DFT results

Task: estimate the r2SCAN meta-GGA result for Tl2PbICl3 in No. 8 (remark: doubtful: it relaxed to a cell whose proportions differ from the given one's by over 8%).
Answer: hole mass (harmonic mean over directions) 1.453 m_e and highest zone-centre vibration of the computed cell 186.4 cm⁻¹

Q: What does TM give for NbNiSi in No. 139 (remark: doubtful: it includes the strain energy of another functional's geometry)?
A: The formation energy is -0.81 eV/atom.